Simulation summary

GFN1-xTB (tight binding) gives MoW3S8 (Imm2) (-1.5% uniaxial strain along [100], other dimensions held) a mean electron effective mass of 0.84 m_e. r2SCAN gives V<sub>2</sub>InO<sub>6</sub> (C2/m) a shortest distance from In to its first shell of neighbours of 2.156 Å and a longest distance from In to its first shell of neighbours of 2.218 Å. HSEsol gives Ba2YAgO4 (P4/mmm) (at 5 GPa) a calculated band gap of 2.99 eV. PET-OMAD-S (machine-learned potential) gives Au<sub>2</sub>InBS<sub>4</sub> (I-4) a formation energy of -0.22 eV/atom.